Computed values

Formula & Space group & Theory & Result \\
\hline
monoclinic BaPt$_{2}$S$_{4}$ & P2$_{1}$/m & r²SCAN & root-mean-square displacement of Ba along one axis at 0 K 0.044 Å; root-mean-square displacement of Pt along one axis at 0 K 0.031 Å; root-mean-square displacement of S along one axis at 0 K 0.050 Å \\
β-lithium beryllium silicate & - & r²SCAN & root-mean-square displacement of Li along one axis at 0 K 0.078 Å; root-mean-square displacement of Be along one axis at 0 K 0.058 Å; root-mean-square displacement of Si along one axis at 0 K 0.040 Å; root-mean-square displacement of O along one axis at 0 K 0.052 Å \\
Ba2ScAlS5 & Cmc21 & r²SCAN+rVV10 & root-mean-square displacement of Ba along one axis at 0 K 0.040 Å; root-mean-square displacement of Sc along one axis at 0 K 0.047 Å; root-mean-square displacement of Al along one axis at 0 K 0.053 Å; root-mean-square displacement of S along one axis at 0 K 0.053 Å \\
orthorhombic CuMgRhO$_{4}$ & Imma & r²SCAN & root-mean-square displacement of Cu along one axis at 0 K 0.036 Å; root-mean-square displacement of Mg along one axis at 0 K 0.050 Å; root-mean-square displacement of Rh along one axis at 0 K 0.029 Å; root-mean-square displacement of O along one axis at 0 K 0.053 Å \\
orthorhombic Zn$_{3}$CoO$_{4}$ & Pmn2$_{1}$ & r²SCAN+U & root-mean-square displacement of Zn along one axis at 0 K 0.043 Å; root-mean-square displacement of Co along one axis at 0 K 0.043 Å; root-mean-square displacement of O along one axis at 0 K 0.054 Å \\
double perovskite Sr$_{2}$TmRuO$_{6}$ & - & r²SCAN & root-mean-square displacement of Sr along one axis at 0 K 0.042 Å; root-mean-square displacement of Tm along one axis at 0 K 0.028 Å; root-mean-square displacement of Ru along one axis at 0 K 0.029 Å; root-mean-square displacement of O along one axis at 0 K 0.059 Å \\
La6NiGe2S14 & P3 & r²SCAN & root-mean-square displacement of La along one axis at 0 K 0.037 Å; root-mean-square displacement of Ni along one axis at 0 K 0.050 Å; root-mean-square displacement of Ge along one axis at 0 K 0.040 Å; root-mean-square displacement of S along one axis at 0 K 0.053 Å \\
Na2S5 & Pnma & r²SCAN & root-mean-square displacement of Na along one axis at 0 K 0.077 Å; root-mean-square displacement of S along one axis at 0 K 0.064 Å \\
rhombohedral CaSnS$_{3}$ & R-3 & r²SCAN & root-mean-square displacement of Ca along one axis at 0 K 0.054 Å; root-mean-square displacement of Sn along one axis at 0 K 0.038 Å; root-mean-square displacement of S along one axis at 0 K 0.054 Å \\
monoclinic La$_{5}$O$_{2}$NS$_{4}$ & C2/m & r²SCAN & root-mean-square displacement of La along one axis at 0 K 0.034 Å; root-mean-square displacement of O along one axis at 0 K 0.059 Å; root-mean-square displacement of N along one axis at 0 K 0.060 Å; root-mean-square displacement of S along one axis at 0 K 0.053 Å \\
orthorhombic copper gallium sulfide & Pmn2$_{1}$ & r²SCAN & root-mean-square displacement of Cu along one axis at 0 K 0.053 Å; root-mean-square displacement of Ga along one axis at 0 K 0.044 Å; root-mean-square displacement of S along one axis at 0 K 0.050 Å \\
monoclinic AgZnNi$_{2}$F$_{8}$ & C2/m & r²SCAN+U & root-mean-square displacement of Ag along one axis at 0 K 0.037 Å; root-mean-square displacement of Zn along one axis at 0 K 0.042 Å; root-mean-square displacement of Ni along one axis at 0 K 0.041 Å; root-mean-square displacement of F along one axis at 0 K 0.064 Å \\
olivine MnFeSiO$_{4}$ & - & r²SCAN+U & root-mean-square displacement of Mn along one axis at 0 K 0.046 Å; root-mean-square displacement of Fe along one axis at 0 K 0.043 Å; root-mean-square displacement of Si along one axis at 0 K 0.041 Å; root-mean-square displacement of O along one axis at 0 K 0.056 Å \\
rhombohedral Mg$_{3}$RuO$_{6}$ & R-3 & r²SCAN & root-mean-square displacement of Mg along one axis at 0 K 0.053 Å; root-mean-square displacement of Ru along one axis at 0 K 0.031 Å; root-mean-square displacement of O along one axis at 0 K 0.056 Å \\
Ba2Mg17 & R-3m & r²SCAN & root-mean-square displacement of Ba along one axis at 0 K 0.042 Å; root-mean-square displacement of Mg along one axis at 0 K 0.067 Å \\
trigonal triniobium octachloride & P-3m1 & r²SCAN+rVV10 & root-mean-square displacement of Nb along one axis at 0 K 0.035 Å; root-mean-square displacement of Cl along one axis at 0 K 0.052 Å \\
rhombohedral MnGe$_{2}$Te$_{4}$ & R-3m & r²SCAN+rVV10 & root-mean-square displacement of Mn along one axis at 0 K 0.047 Å; root-mean-square displacement of Ge along one axis at 0 K 0.048 Å; root-mean-square displacement of Te along one axis at 0 K 0.041 Å \\
CuRhGeS4 & Imma & r²SCAN & root-mean-square displacement of Cu along one axis at 0 K 0.048 Å; root-mean-square displacement of Rh along one axis at 0 K 0.031 Å; root-mean-square displacement of Ge along one axis at 0 K 0.040 Å; root-mean-square displacement of S along one axis at 0 K 0.045 Å \\
ferroelectric lead bismuth niobate & - & r²SCAN & root-mean-square displacement of Pb along one axis at 0 K 0.036 Å; root-mean-square displacement of Bi along one axis at 0 K 0.034 Å; root-mean-square displacement of Nb along one axis at 0 K 0.033 Å; root-mean-square displacement of O along one axis at 0 K 0.061 Å \\
monoclinic cobalt hydroxychloride & C2/m & r²SCAN+U & root-mean-square displacement of Co along one axis at 0 K 0.045 Å; root-mean-square displacement of O along one axis at 0 K 0.060 Å; root-mean-square displacement of H along one axis at 0 K 0.139 Å; root-mean-square displacement of Cl along one axis at 0 K 0.057 Å \\
ullmannite-type PdSbS & - & r²SCAN & root-mean-square displacement of Pd along one axis at 0 K 0.037 Å; root-mean-square displacement of Sb along one axis at 0 K 0.036 Å; root-mean-square displacement of S along one axis at 0 K 0.051 Å \\
rock-salt strontium sulfide & Fm-3m & r²SCAN+rVV10 & root-mean-square displacement of Sr along one axis at 0 K 0.042 Å; root-mean-square displacement of S along one axis at 0 K 0.053 Å \\
MnFeF5 & C2/c & r²SCAN+U & root-mean-square displacement of Mn along one axis at 0 K 0.048 Å; root-mean-square displacement of Fe along one axis at 0 K 0.041 Å; root-mean-square displacement of F along one axis at 0 K 0.072 Å \\
orthorhombic LiBr·H$_{2}$O & Cmcm & r²SCAN & root-mean-square displacement of Li along one axis at 0 K 0.110 Å; root-mean-square displacement of O along one axis at 0 K 0.074 Å; root-mean-square displacement of H along one axis at 0 K 0.152 Å; root-mean-square displacement of Br along one axis at 0 K 0.053 Å \\